| Formula | Symmetry | System | Theory | Remark | Result |
|---|---|---|---|---|---|
| gaseous Sb(SH)3⁻ | - | doublet, anion of: tris(sulfanyl)antimony | ωB97X-D3(BJ) | - | shortest Sb-S distance (center to ligand) 2.418 Å; longest Sb-S distance (center to ligand) 2.682 Å; smallest S-Sb-S angle 82 degrees; largest S-Sb-S angle 163 degrees |
| Ca-substituted m-phase Hf<sub>0.5</sub>Zr<sub>0.5</sub>O<sub>2</sub> (P21/c) with a Ca cation fraction of 3.12% and a compensating O-vacancy fraction of 1.56% | - | epitaxially strained to the (111) plane of the polar phase at +1% biaxial strain, in its own lowest-energy orientation, single Zr<sub>16</sub>Hf<sub>15</sub>CaO<sub>63</sub> SQS | PBEsol | not checked against measurements | mean static permittivity (at fixed strain) 20.4; static permittivity normal to the film (at fixed strain, with its long axis at about 55° to the film's normal, its twofold axis at about 55° to the film's normal and the normal within its obtuse angle) 21.8; mean optical permittivity 5.26; lowest principal static permittivity (at fixed strain) 17.6; middle principal static permittivity (at fixed strain) 21.1; highest principal static permittivity (at fixed strain) 22.3 |
| adsorbed Ta(NH<sub>2</sub>)(HI)I on ε-TaN(10-11) (N termination) | - | - | rev-vdW-DF2 | this method missed its lab check; some starts fell apart, so it may be short-lived | formation energy (against Ta(s), HI(g), NH3(g) and H2(g)) -3.94 eV |
| amorphous SiO<sub>2</sub> surface bearing 1.4 free OH groups per square nanometer | - | etch step (*O)2SiF2 + Cl2(g) → (*O)SiClF2 + *OCl (Cl2 breaking the Si-O back bond; once the site has reacted with 1 HF), Si site with initial bond lengths Si-F 1.58, 1.58 Å and Si-O 1.59, 1.60 Å, breaking the 1.59 Å bond, 1.45 nm² cell | HSE06-D3(BJ)//r2SCAN+rVV10 | one patch of a glass that a learned potential made; one site of one small amorphous model; the surface is metastable, as it has a lower form | calculated gap of the thin slab with its surface states (before the step) 7.01 eV; highest occupied level of the slab (before the step, relative to vacuum) -9.08 eV; lowest unoccupied level of the slab (before the step, relative to vacuum) -2.07 eV; calculated gap of the thin slab with its surface states (at the transition state) 4.67 eV; calculated gap of the thin slab with its surface states (with the products adsorbed) 5.43 eV |
| AlN(0001) with θ(NH<sub>2</sub>) = 0.75 and θ(NH<sub>3</sub>) = 0.25 per top-layer Al atom | - | RuO4 adsorbed, 1.00 nm² supercell | transition-state theory on r2SCAN+rVV10 | not checked against measurements; the polar slab has an unscreened field | Arrhenius activation energy of molecular desorption (250 °C) 0.39 eV; log10 of the prefactor of molecular desorption in s⁻¹ (250 °C) 15.1; log10 of the rate constant of molecular desorption in s⁻¹ (150 °C) 10.5; log10 of the rate constant of molecular desorption in s⁻¹ (250 °C) 11.4; log10 of the rate constant of molecular desorption in s⁻¹ (350 °C) 12.0; log10 of the rate constant of molecular desorption in s⁻¹ (450 °C) 12.4 |
| the gas-phase reaction Co(CH2CHCH2)(CO)3 → Co(CH2CHCH2)(CO)2 + CO | - | - | ωB97M(2)//PBE0-D3(BJ) | the same calculation in ωB97M-V missed its lab check | reaction enthalpy at 298 K 156.4 kJ/mol |
| CH<sub>4</sub>/C54-TiSi<sub>2</sub>(111) (Si-terminated) | - | - | rev-vdW-DF2 | this method missed its lab check | adsorption energy (negative if bound) -0.13 eV |
| GeSi3 | P-4m2 | Li on Ge's site, an ordered alloy | G0W0 from r2SCAN + r2SCAN relaxation energies | a charge may not be stable; not converged with the cell's size; not checked against measurements | transition level above valence band (-1/-2) 0.86 eV |
| bixbyite diindium trioxide | - | oxygen-gallium pair (O<sub>i</sub>–Ga<sub>In</sub>), charge +2, C1 symmetry, local vibrational mode: the highest of 2 | PBEsol at r2SCAN's lattice | its lab check passed, but had no case like this | harmonic wavenumber 883 cm-1 |
| gas-phase reaction InMe3 + H2S → InMe2(SH) + CH4 | - | - | PBE0-D3(BJ) | - | magnitude of the transition state's imaginary frequency 1063 cm-1; S-H distance in the transition state (breaking bond) 1.580 Å; In-C distance in the transition state (breaking bond) 2.360 Å; C-H distance in the transition state (forming bond) 1.560 Å; In-S distance in the transition state (forming bond) 2.718 Å |
| SiMeCl3 adsorbed on bare Rh(111) | - | coverage 1.01 per nm², reacted: split into SiCH3Cl2 (on Rh) and Cl (on Rh), 1 Si-Cl bond opened | rev-vdW-DF2 | the same calculation in r2SCAN+rVV10 missed its lab check; other products may be lower | reactive adsorption energy from the gas (negative if exothermic) -2.31 eV |
| Si(100)-(2×1) with H-Si-Si-H surface dimers (one H per dimer atom) | - | reaction Si-H* + MoCl5 → Si-Cl* + MoHCl4 at a full inhibitor layer of butylphosphonic acid (bound by BuPO3H2 + H* → PC4H10O3* + H2; 5.1 per nm²), 1.18 nm² supercell | optB88-vdW//r2SCAN+rVV10 | not checked against measurements; a surface atom is drawn up, over an unknown barrier; from a constrained structure, not a true saddle; other bonds change too | transition-state energy (relative to the separated reactants) 1.94 eV; activation barrier (from the adsorbed state) 2.75 eV; shift of the transition-state energy by the inhibitor (inhibited less uninhibited surface, each at its best site) 2.12 eV |
| 4H-carborundum | - | fluorine-vacancy pair (F<sub>i</sub>–v<sub>Si</sub>), 4H polytype, charge -2, spin 1/2, on the quasi-cubic site of Si, about Cs symmetry, nucleus: Si with 4 C at 1.86 to 1.89 Å, 4.55 Å from the atom with the most spin, mean of 2 alike | DD-PBE0 on HSE06 geometries | rough, as it's sensitive to the k-mesh; the isotropic part lacks core polarization | isotropic ²⁹Si hyperfine coupling a -1.49 MHz; axial ²⁹Si hyperfine coupling b (A∥ = a + 2b) -1.69 MHz |
| cyclo[CH2CH2CH2CH2CH2] adsorbed on Al-terminated γ-TiAl(110) | - | - | rev-vdW-DF2 | - | longest C-C bond length within the adsorbate 1.55 Å |
| bare W(110) slab | - | reacted Si2Cl6 (split into ClSi (on W), Cl2Si (on W) and 3 × Cl (on W)), 0.88 nm⁻² coverage | r2SCAN on r2SCAN+rVV10 geometries | other products may be lower | work function with the adsorbate 4.96 eV |
| a-Ta<sub>2</sub>O<sub>5</sub> | - | reaction Ta-O + H2O → Ta-OH + H-O of one molecule with one Ta-O bond, at one typical 1.81 Å bond of the attacked TaO5 unit, leaving O shared by 2 Ta with a bond angle of 141°, product-state values | r2SCAN+rVV10 | a learned potential made the glass; the attacked bond doesn't fully break | Bader charge of the attacked Ta 2.99 e; Bader charge of the leaving O -1.25 e; Bader charge of the molecule's O -1.24 e; Bader charge of the transferred H 0.65 e |
| polar orthorhombic (Pca21) HfO2 | - | (101) film at -2% biaxial strain, uniform polarization reversal with the polar and spacer layers swapping roles | r2SCAN+rVV10 | - | volume per cation site (at the transition state) 33.82 Å³; calculated band gap (at the transition state) 5.21 eV |
| Σ9 (221)[1-10] symmetric tilt grain boundary in rock-salt MgO | - | - | r2SCAN | from thin grains and few k-points, so it can be tenths of an eV off | highest occupied level relative to the bulk valence band maximum 0.75 eV; lowest empty level relative to the bulk conduction band minimum -1.39 eV |
| cubic Li<sub>2</sub>PtGa | F-43m | - | r2SCAN | not checked against measurements | squared Drude plasma energy 57.1 eV² |
| gas-phase reaction Si(NMe2)2 → Si(NMe2) + NMe2 | - | - | PBE0-D3(BJ) | not checked against measurements | bond dissociation enthalpy at 298 K 331.5 kJ/mol; reaction entropy at 298 K and 1 bar 189 J/(mol K) |
| free pair of neutral magnesium and hafnium atoms | - | energies in the center-of-mass system, collision at zero impact parameter, lowest state found | scalar-relativistic LDA | not checked against measurements | distance of closest approach (at 300 eV) 0.752 Å; distance of closest approach (at 1000 eV) 0.535 Å; distance of closest approach (at 3000 eV) 0.369 Å |
| gas-phase dissociative electron attachment e⁻ + BCl2(StBu) → BCl2⁻ + StBu | - | - | r2SCAN-D4//ωB97X-D3(BJ) | not checked against measurements | thermochemical threshold energy at 0 K 3.10 eV |
| free pair of neutral tellurium and lutetium atoms | - | energies in the center-of-mass system, collision at zero impact parameter, lowest state found | scalar-relativistic CCSD(T) | not checked against measurements | distance of closest approach (at 1000 eV) 0.737 Å |
| wurtzite gallium mononitride | P6<sub>3</sub>mc | hydrogen-aluminum pair (H<sub>i</sub>–Al<sub>Ga</sub>), charge -1, Cs symmetry, local vibrational mode: the 4th highest of 6, in a phonon gap | r2SCAN | its lab check passed, but had no case like this | harmonic wavenumber 395 cm-1 |
| zinc-blende indium monoarsenide | - | substitutional aluminum on the indium site, uncharged defects, concentration 1×10^20 cm^-3 | HSE06 (partly with r2SCAN force constants) + T-matrix and Boltzmann transport | the same calculation in r2SCAN missed its lab check | lattice thermal conductivity at 300 K (with only the defect's mass change) 22.0 W/(m K); lattice thermal conductivity at 300 K (with only the defect's force-constant change) 24.8 W/(m K) |
| C on O's site in a stack of amorphous HfO2 between W(110) electrodes with 6.2 more O per nm² | - | 1.0 Å from the electrode's outer plane at interface 1, at a site bonded to 1 Hf + 2 W, 8.8×10¹³ per cm² | r2SCAN | one site in one model | number of Bader electrons that the electrode gains from the defect -0.46; length of the C atom's shortest bond, to W 2.02 Å; Bader charge of the C atom -1.61 e |
| V_O–N complex near the a-Al<sub>2</sub>O<sub>3</sub>/a-InGaZnO<sub>4</sub> interface | - | 1.2 Å into the a-Al<sub>2</sub>O<sub>3</sub> from interface 1 | HISS | one site in one model; a metastable level in HSE06; includes a wider rearrangement of the stack; the same calculation in HSE06 missed its lab check | transition level above valence band of amorphous InGaZnO4 (+3/+2) 1.46 eV |
| a-Al<sub>2</sub>O<sub>3</sub> (7.2 OH/nm²) | - | surface Al atom (bonded to 4 O, and to C of the adsorbate; 1.5 Å below the adsorbate-free surface's top heavy atom) beside reacted InMe3 (split into C2H6In (on O) and CH3 (on Al)), 0.90 nm⁻² coverage | PBEsol ΔSCF on r2SCAN+rVV10 geometries | its lab check passed, but had no case like this; one small patch, and a learned potential made the glass; the surface is metastable, as it has a lower form; its calibration, in a metal, may not carry over; other products may be lower | core-level Al 2p3/2 binding energy (from the vacuum level of the adsorbate-free surface, calibrated to one measured line) 78.81 eV |
| surface reaction MoCl<sub>5</sub>(ads) + SiH<sub>3</sub>(ads) → MoCl<sub>4</sub>(ads) + SiH<sub>3</sub>Cl(ads) on Mo(110) | - | - | optB88-vdW//rev-vdW-DF2 | the same calculation in rev-vdW-DF2 missed its lab check; only an estimate, as no saddle converged; further bonds break past the saddle | activation barrier from the separately adsorbed reactants 0.56 eV |
| amorphous indium gallium zinc oxide with an atomic ratio of In:Ga:Zn = 2:2:1 | - | In atom (with a share of the trapped electrons; neighbours O at 2.08, 2.28, 2.32 and 2.46 Å; nearest metal Zn at 2.61 Å; 3.8 Å from the defect) at interstitial H (charge -1; as a hydroxyl; nearest metals Zn at 2.4 Å, In at 2.7 Å, In at 2.8 Å, Ga at 2.9 Å and In at 3.1 Å) | LAK on r2SCAN geometries | such values missed their lab check, which had only other elements; a learned potential made the glass; metals trap two of the electrons, and in HSE06 such forms are almost never as stable as charge +1 | quadrupole coupling C_Q of ¹¹⁵In -340 MHz; field-gradient asymmetry η 0.52 |
| bimolecular gas-phase addition step HCl + WO<sub>2</sub>Cl<sub>2</sub> → WO(OH)Cl<sub>3</sub> | - | - | ωB97X-D3(BJ) | - | Hirshfeld charge on the W in the first reactant 0.78 e; H-Cl distance (reacting bond in the second reactant) 1.28 Å; H-Cl Mayer bond order (reacting bond in the second reactant) 0.99 |
| Ni3Al | Pm-3m | O trapped at a vacancy of Ni, O next to 4 Ni | RPBE on rescaled r2SCAN geometries | not checked against measurements; run without spin, though r2SCAN would give the crystal moments | binding energy of interstitial O to the vacancy (positive if they attract, without zero-point energy) 1.15 eV; binding energy of interstitial O to the vacancy (positive if they attract, with zero-point energy from r2SCAN) 1.16 eV |